DFT results

r2SCAN+rVV10 gives CsLi<sub>2</sub>TlTiO<sub>4</sub> (P1, #1) a proportion of the equilibrium particle surface occupied by the dominant facet type of 25 %.
r²SCAN predicts that SnHPO<sub>3</sub> (P-1, #2) has a formation energy from the elements of -1.60 eV/atom.
the study of a defect (r2SCAN, against HSE06's band edges) gives O-site N (N<sub>O</sub>) in KTl<sub>7</sub>U<sub>2</sub>O<sub>10</sub> (Pm, #6) a defect formation energy E<sub>f</sub> (E<sub>F</sub> at midgap, most favorable chemical potentials) of 2.97 eV.
r²SCAN predicts that the (10-17) surface of calcite-type ScBO<sub>3</sub> has a surface energy per unit area of 1.21 J m-2.
r²SCAN gives LiNb3O6 (P63/mcm) a modulus of rigidity of 61 GPa and an elastic modulus of 153 GPa.
r²SCAN predicts that the (101) surface of L10 MnPt has a r²SCAN ΔE<sub>ads</sub>(H) of -0.58 eV, a r²SCAN adsorption energy of CO of -1.50 eV and a difference in adsorption energy (H minus CO) at the r2SCAN level of 0.92 eV.
r2SCAN+D4 gives Bi<sub>6</sub>Te<sub>2</sub>S (P-3m1, #164) a weighted surface energy γ̄ (Wulff shape) of 0.32 J m-2, a proportion of the equilibrium particle surface occupied by the dominant facet type of 55 %, a flatness of the Wulff polyhedron of 2.45, a Wulff shape elongation of 1 and a ΔE<sub>f</sub> (5 nm particle) of -0.076 eV/atom.
r²SCAN predicts that the (102) surface of W<sub>2</sub>P (P2<sub>1</sub>/m, #11) has an electron work function of 4.86 eV.